DFT results

KRbMg₃GeP₄ (space group P2, No. 3) / PBEsol (remark: doubtful) / directionally averaged hole effective mass (harmonic mean): 0.788 m0
HfZr₃CN₃ (space group Pm3̄m, No. 221) / HSE06 / incompressibility: 270 GPa
BaSrZnSi (space group R3m, No. 160) / PET-OMat-S (machine-learned potential) / minimum optical phonon frequency ω_min at the Γ point (imaginary modes negative): 78.46 cm-1
FrRbAg₂Te₂ (space group P3̄m1, No. 164) / PBEsol / minimum optical phonon frequency ω_min at the Γ point (imaginary modes negative): 34.74 cm-1
AuIn3P2Te2 (space group P-4m2) / PET-MAD-S 1.6 (machine-learned potential) / volume per atom: 29.3 Å3/atom
Hf₂ThO₃I₆ (space group Cm, No. 8) / LDA / heat of formation: -2.31 eV per atom
LaInSe₂ (space group Pmn2₁, No. 31) / LDA / calculated VBM–CBM gap: 1.20 eV
Ca₂Co₃Pt (space group R3̄m, No. 166) / WC / heat of formation: -0.20 eV per atom